Task: estimate the r2SCAN on HSE06 geometries result for Na on Mg's site next to interstitial H in MgO (space group Fm-3m) (charge -1, spin 1/2, about C3v symmetry, nucleus: Mg with 6 O at 2.05 to 2.14 Å, 3.45 Å from the atom with the most spin, mean of 6 alike) (remark: this charge is never the stable one; the isotropic part lacks core polarization).
Answer: ²⁵Mg isotropic hyperfine coupling constant -0.36 MHz and axial component b of the ²⁵Mg hyperfine tensor (A_∥ = A_iso + 2b) -0.13 MHz